PW6B95-D3(BJ)//ωB97X-D3(BJ) predicts that the gas-phase ligand exchange NiCp2 + Al(CH3)3 → Ni(CH3)Cp + Al(CH3)2Cp (remark: not checked against measurements; one step's saddle wasn't found in DFT) has a TS enthalpy at 298 K vs. separated reactants (triplet path, step 1 of 2) of 24.1 kJ/mol.
transition-state theory on optB88-vdW//r2SCAN+rVV10 (no better than guessing on published processes) gives the initial uptake of bis(ethylcyclopentadienyl)ruthenium after the inhibitor (dimethylamino)trimethylsilane (100 Pa; a layer with a one-molecule gap in each cell wherever it stays) on bare Ru(0001) versus α-cristobalite SiO2(101) with 4.9 single silanols per nm² (precursor at 10 Pa) (remark: r2SCAN+rVV10 missed its lab check on sticking probabilities; first steps on ideal surfaces, not a film's selectivity; this approach missed its lab check on selectivity; uptake on Ru(0001) may be too high; uptake on hydroxylated cristobalite is rough) a log10 of the uptake rate on Ru(0001) over that on hydroxylated cristobalite (150 °C) of 22.8, a log10 of the uptake rate on Ru(0001) over that on hydroxylated cristobalite (250 °C) of 19.7 and a log10 of the uptake rate on Ru(0001) over that on hydroxylated cristobalite (350 °C) of 17.7.